Simulation summary

Crystal	Space group	Theory	Remark	Formation energy from the elements [eV per atom]
orthorhombic sodium indium hydride (NaInH4)	No. 63	GGA-PBEsol	-	0.02
CdSiBr6	R-3	PET-MAD-S 1.6+D3(BJ) (machine-learned potential)	-	-0.92
SrAgNiZn	R3m	GGA-PBEsol	-	-0.10
triclinic ordered GaSe0.75S1.25	No. 1	PET-OMAD-S (machine-learned potential)	-	-0.46
monoclinic Hf2N2O	No. 12	BEEF-vdW	doubtful: the pseudopotential, basis or grid may have caused an error	-2.17
GaAl3NAs3	R3m	SevenNet-l3i5 (machine-learned potential)	-	-0.33
LiLuC2O6	R-3	MACE-MPA-0 (machine-learned potential)	-	-2.34
tetragonal AlB4N5	No. 119	RPA@r2SCAN	-	-1.15
tetragonal Ba-Ru-Sn compound BaRu2Sn2	No. 139	r2SCAN+rVV10	-	-0.27
HgMg3STe3	Amm2	r²SCAN	-	-0.89
monoclinic titanium vanadium chromium nitride (Ti3VCr2N6)	No. 12	LDA	doubtful: it includes the strain energy of another functional's geometry	-1.51
tetragonal zirconium titanium boride (ZrTi2B2)	No. 139	LDA+SOC	doubtful: it includes the strain energy of another functional's geometry	-0.55
rhombohedral cadmium mercury selenide (CdHg6Se7)	No. 160	PET-MAD-S 1.6 (machine-learned potential)	-	-0.33
trigonal SrH2S2	No. 164	LDA	-	-1.04
Hg3Zn3S4Te2	Cm	r2SCAN+D3(BJ)	-	-0.47
hexagonal barium iridium telluride (BaIrTe)	No. 187	HSE06	doubtful: it includes the strain energy of another functional's geometry	-0.79